First-principles data

Task: estimate the ωB97X-D3(BJ) result for the oxidative addition reaction Ir(CH2CHCH2)(CO)3 + SiH2Cl2 → IrH(CH2CHCH2)(SiHCl2)(CO)3 in the gas phase.
Answer: q_Hirshfeld(Ir) in the first reactant 0.07 e, d(Si–H) of the reacting bond in the second reactant 1.47 Å, Mayer bond order (MBO) of the reactive Si–H bond in the second reactant 0.94 and Hirshfeld charge on Si in the second reactant 0.35 e

Task: estimate the ωB97X-D3(BJ) result for the gas-phase oxidative addition Ir(acac)(CO) + GeH4 → IrH(GeH3)(acac)(CO) (acac: acetylacetonate).
Answer: q_Hirshfeld(Ir) in the first reactant 0.11 e, d(Ge–H) of the reacting bond in the second reactant 1.53 Å, Mayer bond order (MBO) of the reactive Ge–H bond in the second reactant 0.96 and Hirshfeld charge on Ge in the second reactant 0.24 e